DFT results

[r2SCAN+rVV10] Ga-doped polar orthorhombic ZrO2 (Pca2₁) with Ga on 6.25% of cation sites and charge-compensating vacancies on 1.56% of O sites, clamped to the polar phase's (001) plane at 0% biaxial strain, in its own lowest orientation, one quasi-random Zr30Ga2O63 cell: effective coordination of Ga atoms = 4.9, average first-shell bond length of Ga = 1.959 angstrom, effective coordination of Zr atoms = 6.6, average first-shell bond length of Zr = 2.139 angstrom, effective coordination of O atoms = 3.3, average first-shell bond length of O = 2.127 angstrom
[r2SCAN+rVV10] zinc blende GaN with Mg on 4.17% of the cation sites and Ge on 4.17% of the cation sites, stress-free, one quasi-random Ga44Mg2Ge2N48 cell: effective coordination of Ga atoms = 4.0, average first-shell bond length of Ga = 1.944 angstrom, effective coordination of Ge atoms = 4.0, average first-shell bond length of Ge = 1.878 angstrom, effective coordination of Mg atoms = 4.0, average first-shell bond length of Mg = 2.029 angstrom
[r2SCAN+rVV10] Li-Ti co-doped wurtzite GaN with 8.33% Li and 16.7% Ti on the cation sites, stress-free, one quasi-random Ga36Ti8Li4N48 cell: effective coordination of Ga atoms = 3.9, average first-shell bond length of Ga = 1.943 angstrom, effective coordination of Ti atoms = 3.9, average first-shell bond length of Ti = 1.922 angstrom, effective coordination of Li atoms = 3.9, average first-shell bond length of Li = 2.033 angstrom
[r2SCAN+rVV10] tetragonal (P42/nmc) Hf0.5Zr0.5O2 with Ga on 3.12% of the cation sites and P on 3.12% of the cation sites, stress-free, one quasi-random Hf15Zr15GaPO64 cell (remark: the tetragonal cell is distorted, and is tetragonal only on average): effective coordination of Ga atoms = 4.7, average first-shell bond length of Ga = 1.954 angstrom, effective coordination of Hf atoms = 6.4, average first-shell bond length of Hf = 2.125 angstrom, effective coordination of Zr atoms = 6.6, average first-shell bond length of Zr = 2.142 angstrom
[r2SCAN+rVV10] layered hexagonal GaN alloyed with Sr and Sn (4.17% and 4.17% of the cation sublattice, respectively), flat layers imposed, stress-free, one quasi-random Ga44Sr2Sn2N48 cell: effective coordination of Ga atoms = 3.6, average first-shell bond length of Ga = 1.947 angstrom, effective coordination of Sr atoms = 4.6, average first-shell bond length of Sr = 2.353 angstrom, effective coordination of Sn atoms = 4.7, average first-shell bond length of Sn = 2.104 angstrom
[r2SCAN+rVV10] (Sr, Zr)-codoped GaN in the rocksalt structure (4.17% and 4.17% of cation sites, respectively), stress-free, one quasi-random Ga44Sr2Zr2N48 cell: effective coordination of Ga atoms = 5.7, average first-shell bond length of Ga = 2.112 angstrom, effective coordination of Zr atoms = 6.0, average first-shell bond length of Zr = 2.201 angstrom, effective coordination of Sr atoms = 6.0, average first-shell bond length of Sr = 2.387 angstrom